With LAK, we obtain for wurtzite ZnO in P63mc (+2% uniaxial strain along [11-20]) a calculated smallest direct gap of 1.449 eV. Measurements on unstrained ZnO (adamantine, P63mc) find a band gap of 3.3 eV (300 K). Calculations on K4AuICl2 in P2/m with DFT (r2SCAN) yield a volume of 35.8 Å³/atom. Calculations on AlFeIrTa in F-43m, no. 216 with LDA+SOC yield a net moment of 0.24 μB/atom. Calculations on Al4PtSi in R-3m, no. 166 with PET-OMAD-S (machine-learned potential) (remark: without LO-TO splitting) yield a top optical phonon of 320 cm-1.